DFT results

gas-phase reaction Si(CH3)3(N(CH3)2) + Si(OCH3)(OSiH3)3 → Si(CH3)3(OSi(OSiH3)3) + N(CH3)3, second reactant: a molecular model of a methoxy group; surface modeled: silica; ωB97M-V//ωB97X-D3(BJ); Eckart tunnelling correction κ for the highest-energy TS at 100 °C 1.3; Eckart tunnelling correction κ for the highest-energy TS at 200 °C 1.2; Eckart tunnelling correction κ for the highest-energy TS at 300 °C 1.1; Eckart tunnelling correction κ for the highest-energy TS at 400 °C 1.1